{"compound": "hexagonal CaAg3Ga2", "space_group": "P6/mmm", "system": "(21-32) slab", "method": "r²SCAN", "work function [eV]": 3.9}
{"compound": "ThCr2Si2C", "space_group": "P4/mmm", "system": "(001) surface", "method": "r²SCAN", "work function [eV]": 2.9}
{"compound": "tetragonal NiZnAl4", "space_group": "I4/mcm", "system": "(114) slab, non-spin-polarized", "method": "r²SCAN", "work function [eV]": 4.4}
{"compound": "Pt2Ge3", "space_group": "Pnma", "system": "(201) surface", "method": "r²SCAN", "work function [eV]": 4.7}
{"compound": "monoclinic Y3Zr2N4", "space_group": "C2/m", "system": "(31-2) slab", "method": "r²SCAN", "work function [eV]": 2.7}
{"compound": "orthorhombic Mn2FeGa3", "space_group": "Cmce", "system": "(110) slab", "method": "r²SCAN", "work function [eV]": 4.4}
{"compound": "cubic CoGe2", "space_group": "Fm-3m", "system": "(331) slab, non-spin-polarized", "method": "r²SCAN", "work function [eV]": 4.7}
{"compound": "orthorhombic Th5AsS4", "space_group": "Immm", "system": "(105) slab", "method": "r²SCAN", "work function [eV]": 2.3}